| compound | space group | system | theory | result |
|---|---|---|---|---|
| HfTiCoIn | P4mm | +2% uniaxial strain along [110], other dimensions held | DFT-PBEsol | density of states N(E) averaged over approximately E$_{F}$ ± 0.2 eV 1.256 states/eV per atom; Fermi velocity averaged over the Fermi surface 1.941 10⁵ m/s; spin polarisation near the Fermi level -9.19 %; highest spin moment of any atom 0.302 μ_B; strain energy 3.197 meV/atom; uniaxial stress (tension positive) 3.367 GPa |
| hexagonal Hf$_{3}$Co$_{3}$GeSi$_{2}$ | #174 | - | DFT-r2SCAN | density of states N(E) averaged over approximately E$_{F}$ ± 0.2 eV 0.619 states/eV per atom |
| trigonal Sn$_{2}$ZrSe$_{4}$Te$_{2}$ | #164 | - | DFT-r2SCAN | density of states N(E) averaged over approximately E$_{F}$ ± 0.2 eV 0.169 states/eV per atom |
| tetragonal Cd$_{3}$HgS$_{3}$Se | #123 | - | LAK | density of states N(E) averaged over approximately E$_{F}$ ± 0.2 eV 0.104 states/eV per atom |